orthorhombic Ba2YCu3O7 by LAK (remark: the same as without the splitting, since it is a metal in LAK) -> highest zone-center phonon frequency with LO-TO splitting 567 cm^-1